Calculated properties

| Crystal | Method | Remark | Result |
|---|---|---|---|
| interstitial H in non-crystalline In-Ga oxide of metal ratio In:Ga = 2:1 | r²SCAN + transition-state theory | a learned potential made the glass; the activation energy is too high, to judge by measurements | standard deviation over samples of the activation energy of the defect's diffusivity (charge +1, 100 to 400 °C) 0.09 eV |
| interstitial H in non-crystalline In-Zn oxide of metal ratio In:Zn = 1:3 | HSE06 (relaxed in HSE06) + transition-state theory with r²SCAN prefactors | a learned potential made the glass; the activation energy is too high, to judge by measurements | standard deviation over samples of the activation energy of the defect's diffusivity (charge +1, 100 to 400 °C) 0.20 eV |
| oxygen vacancy in amorphous Ga–Zn–O (Ga:Zn = 1:1) | DD-PBE0 + transition-state theory with r²SCAN prefactors | a learned potential made the glass; not checked against measurements | standard deviation over samples of the activation energy of the defect's diffusivity (charge +2, 100 to 400 °C) 0.25 eV |
| H_i defect in amorphous In-Ga-Zn oxide, cation ratio In:Ga:Zn = 5:1:6 | r²SCAN + transition-state theory | a learned potential made the glass; the activation energy is too high, to judge by measurements | standard deviation over samples of the activation energy of the defect's diffusivity (charge +1, 100 to 400 °C) 0.12 eV |
| low-density amorphous InGaZnO4 (5.53 g/cm³) with an O vacancy | r²SCAN + transition-state theory | a learned potential made the glass; not checked against measurements | standard deviation over samples of the activation energy of the defect's diffusivity (charge +2, 100 to 400 °C) 0.20 eV |
| an O vacancy in amorphous In-Ga oxide (In:Ga = 3:1) | r²SCAN + transition-state theory | a learned potential made the glass; not checked against measurements | standard deviation over samples of the activation energy of the defect's diffusivity (charge +2, 100 to 400 °C) 0.14 eV |
| H_i defect in amorphous In-Ga-Zn oxide, cation ratio In:Ga:Zn = 2:1:3 | HISS + transition-state theory with r²SCAN prefactors | a learned potential made the glass; the activation energy is too high, to judge by measurements | standard deviation over samples of the activation energy of the defect's diffusivity (charge +1, 100 to 400 °C) 0.15 eV |
| interstitial H in non-crystalline In-Ga oxide of metal ratio In:Ga = 1:5 | DD-PBE0 + transition-state theory with r²SCAN prefactors | a learned potential made the glass; the activation energy is too high, to judge by measurements | standard deviation over samples of the activation energy of the defect's diffusivity (charge +1, 100 to 400 °C) 0.16 eV |
| oxygen vacancy (V_O) in amorphous indium gallium zinc oxide with In:Ga:Zn = 2:1:2 | DD-PBE0 + transition-state theory with r²SCAN prefactors | a learned potential made the glass; not checked against measurements | standard deviation over samples of the activation energy of the defect's diffusivity (charge +2, 100 to 400 °C) 0.12 eV |
| H_i defect in amorphous In-Ga-Zn oxide, cation ratio In:Ga:Zn = 4:1:1 | DD-PBE0 + transition-state theory with r²SCAN prefactors | a learned potential made the glass; the activation energy is too high, to judge by measurements | standard deviation over samples of the activation energy of the defect's diffusivity (charge +1, 100 to 400 °C) 0.21 eV |
| interstitial H in amorphous In-Ga-Zn oxide (In:Ga:Zn = 1:2:1) | r²SCAN + transition-state theory | a learned potential made the glass; the activation energy is too high, to judge by measurements | standard deviation over samples of the activation energy of the defect's diffusivity (charge +1, 100 to 400 °C) 0.17 eV |
| interstitial H in amorphous In-Ga-Zn oxide (In:Ga:Zn = 2:1:1) | DD-PBE0 + transition-state theory with r²SCAN prefactors | a learned potential made the glass; the activation energy is too high, to judge by measurements | standard deviation over samples of the activation energy of the defect's diffusivity (charge +1, 100 to 400 °C) 0.23 eV |
| interstitial H in non-crystalline Ga-Zn oxide of metal ratio Ga:Zn = 5:1 | DD-PBE0 + transition-state theory with r²SCAN prefactors | a learned potential made the glass; the activation energy is too high, to judge by measurements | standard deviation over samples of the activation energy of the defect's diffusivity (charge +1, 100 to 400 °C) 0.33 eV |
| oxygen vacancy (V_O) in amorphous indium gallium zinc oxide with In:Ga:Zn = 1:1:2 | HISS + transition-state theory with r²SCAN prefactors | a learned potential made the glass; not checked against measurements | standard deviation over samples of the activation energy of the defect's diffusivity (charge +2, 100 to 400 °C) 0.27 eV |
| an O vacancy in amorphous In-Zn oxide (In:Zn = 1:1) | HSE06 (relaxed in HSE06) + transition-state theory with r²SCAN prefactors | a learned potential made the glass; not checked against measurements | standard deviation over samples of the activation energy of the defect's diffusivity (charge +2, 100 to 400 °C) 0.18 eV |
| H_i defect in amorphous In-Ga-Zn oxide, cation ratio In:Ga:Zn = 3:1:2 | HSE06 (relaxed in HSE06) + transition-state theory with r²SCAN prefactors | a learned potential made the glass; the activation energy is too high, to judge by measurements | standard deviation over samples of the activation energy of the defect's diffusivity (charge +1, 100 to 400 °C) 0.20 eV |